Simulation summary

## Y4ScSiTe5 (C2/m)
r²SCAN+SOC results
remark: doubtful: it includes the strain energy of another functional's geometry
formation energy from the elements: -1.5 eV/atom